r2SCAN+SOC run on CuTiGe (#186), (112̄0) facet, 8.1 Å thick film finished: work function Φ = 4.5 eV
optB88-vdW run on CuMoO₄-III (#2), (010) facet, 9.7 Å thick film (remark: not the ground state; doubtful) finished: work function Φ = 6.9 eV
r2SCAN meta-GGA run on Ti3MoCu2 (P4/mmm), (110) surface, 6.7 Å film finished: work function Φ = 4.4 eV
DFT (PBEsol) run on La8Zn (I4/mmm), (110) surface, 7.5 Å film finished: work function Φ = 3.0 eV
DFT (PBEsol) run on V₂CrB₆ (#191), (101̄0) facet, 4.4 Å thick film finished: work function Φ = 5.5 eV
HSE06 hybrid DFT run on YNi₄As₂ (#136), (001) facet, 3.7 Å thick film finished: work function Φ = 4.4 eV
PBEsol+SOC run on CoNi₃ (#123), (110) facet, 3.5 Å thick film finished: work function Φ = 5.0 eV
optB86b-vdW run on MnRh₂Al (#225), (110) facet, 8.4 Å thick film finished: work function Φ = 4.9 eV
r2SCAN meta-GGA run on FeN₂ (#58), (010) facet, 9.1 Å thick film finished: work function Φ = 4.3 eV
r2SCAN+SOC run on Ta₂WB₂ (#127), (100) facet, 9.1 Å thick film finished: work function Φ = 4.3 eV
DFT-LDA run on Mg2Pd2Ga3, (001) film, about 12 Å thick (on the ordered crystal's own axes), with Zn for the outermost Ga finished: work function Φ = 3.7 eV
DFT-LDA run on La₃Zn₂ (#139), (101) facet, 3.7 Å thick film finished: work function Φ = 3.0 eV